Simulation summary

Q³ α-cristobalite SiO<sub>2</sub>(101) surface (4.9 SiOH nm⁻²), band of the Si-O stretch of OH bonded to Hf and Si (mixed with the torsion of OH bonded to Si; 2 modes per cell) at the reacting site before the step Hf-O-H* + ZnEt2 → Hf-O-ZnEt* + C2H6 (earlier: HfCl4 binds at O-H and loses Cl as HCl, then H2O replaces the grafted group's Cl with OH, releasing HCl (three times)), 1.6 nm² cell
functional: r2SCAN+rVV10
remark: such values missed their lab check in r2SCAN+rVV10
harmonic wavenumber of the lowest mode in the band: 839 cm⁻¹
position of the band's highest-lying mode in the harmonic approximation: 857 cm⁻¹
vibrational wavenumber (harmonic, probing field normal to the surface): 856 cm⁻¹
harmonic wavenumber for an electric field parallel to the surface: 841 cm⁻¹